Simulation summary

AuK2I in Fm-3m, cubic by DFT (PBEsol) => direction-averaged hole mass m_h (harmonic mean) 0.541 m0, G_H 8.81 GPa, VRH-averaged elastic modulus E 22.33 GPa, C11 31.73 GPa, C12 8.13 GPa